First-principles data

We ran MACE-MPA-0 (machine-learned potential) on the hafnium zirconium carbide Hf3Zr3C4 [#156] and found that its lowest optical phonon at the zone centre (negative if imaginary) is -32.89 cm⁻¹.
We ran PET-OMat-S (machine-learned potential) on the yttrium scandium indium nitride YSc2InN4 [#119] and found that its lowest optical phonon at the zone centre (negative if imaginary) is 115.2 cm⁻¹.
When a two-dimensional crystal of GeBi2Te4 is calculated with WC, the lowest optical phonon at the zone centre (negative if imaginary) is 29.25 cm⁻¹.
We ran PBEsol on Mg2Zn2SSe3 [#156] (biaxial ε_∥ = +1%, (0001) plane) and found that its lowest optical phonon at the zone centre (negative if imaginary) is 39.55 cm⁻¹, its mean electronic relative permittivity is 5.718 and its long-wavelength refractive index (mean over directions) is 2.391.